Computed values

Crystal; Case; Method; Remark; Mean N-Rh ICOHP (added N bonded to 3 Rh, in an hcp hollow) [eV]; Mean N-Rh bond order ICOBI (added N bonded to 3 Rh, in an hcp hollow)
N-covered Rh(111) at a coverage of 5.4 N atoms/nm², starting from the clean surface; 0.75 nm² cell; r2SCAN+rVV10; "from a provisional projection; r2SCAN+rVV10's magnetism here may be an artefact"; -5.02; 0.77